Calculated properties

Q: What does OFR2 give for ordered Al0.5In0.5P0.5Sb0.5 (Cm)?
A: The Al2PSb–In2PSb mixing energy (Cm endmembers as reference) is -4.852 meV/atom.